Sn on Se's site in free-standing monolayer InSe was studied in HSE06 hybrid DFT (remark: such sites, shapes and spins missed their lab check), where its total spin moment, charge state +2 equals 2 μ_B, its nearest-neighbour Sn–Se distance in charge state +2 equals 2.68 Å, its Bader charge of the Sn atom in charge state +2 equals 0.21 e, its total spin moment, charge state +1 equals 1 μ_B, its nearest-neighbour Sn–Se distance in charge state +1 equals 2.71 Å and its Bader charge of the Sn atom in charge state +1 equals 0.12 e.
Within r²SCAN+rVV10, AlMe3 adsorbed on α-quartz SiO2(0001) with 9.7 geminal silanols per nm² (not dissociated, surface concentration 0.70E14 cm-2) is found to have a q_ads (Bader, net) of 0.05 e and an adsorption-induced vacuum level shift of 0.32 eV.
the gas-phase dissociation Mo(NtBu)Me → MoMe + NtBu was studied in PBE0-D3(BJ)//ωB97X-D3(BJ) (remark: not checked against measurements), where its energy required to break the bond at T = 0 K equals 4.01 eV.
Ga-substituted m-phase ZrO2 (P21/c) with a Ga cation fraction of 12.5% and a compensating O-vacancy fraction of 3.12% (0% biaxial strain relative to the polar phase's (001) plane, lowest-energy orientation for this phase, one Zr28Ga4O62 SQS cell) was studied in DFT-LDA (remark: not checked against measurements), where its mean static k value at fixed strain equals 19.5, its static relative permittivity perpendicular to the film plane, strain held fixed, long axis along the normal and twofold axis lying in the plane equals 16.5, its average high-frequency dielectric constant ε_∞ equals 5.21, its lowest eigenvalue of the clamped static dielectric tensor equals 16.4, its second-largest principal static permittivity at constant strain equals 20.4 and its greatest principal value of the static relative permittivity tensor at zero strain change equals 21.6.